Computed values

| Crystal | Symmetry | Functional | Result |
|---|---|---|---|
| La-Ni-Ga compound La2Ni3Ga | P63/mmc | r²SCAN | 5d-projected local density of states at the Fermi level per eV per lanthanum atom 0.66; 4f-projected local density of states at the Fermi level per eV per lanthanum atom 0.074; 3d-projected local density of states at the Fermi level per eV per nickel atom 0.68; 4s-projected local density of states at the Fermi level per eV per gallium atom 0.030; 4p-projected local density of states at the Fermi level per eV per gallium atom 0.78 |
| iridium silver boride Ir4Ag2B3 | Amm2 | r²SCAN | 5d-projected local density of states at the Fermi level per eV per iridium atom 0.45; 4d-projected local density of states at the Fermi level per eV per silver atom 0.053; 2p-projected local density of states at the Fermi level per eV per boron atom 0.12 |
| fluorite-type PtSn2 | - | r²SCAN | 5d-projected local density of states at the Fermi level per eV per platinum atom 0.22; 5s-projected local density of states at the Fermi level per eV per tin atom 0.11; 5p-projected local density of states at the Fermi level per eV per tin atom 0.21 |
| Y-Ag-Sn compound YAgSn3 | Pbcm | r²SCAN | 4d-projected local density of states at the Fermi level per eV per yttrium atom 0.61; 4d-projected local density of states at the Fermi level per eV per silver atom 0.068; 5s-projected local density of states at the Fermi level per eV per tin atom 0.041; 5p-projected local density of states at the Fermi level per eV per tin atom 0.41 |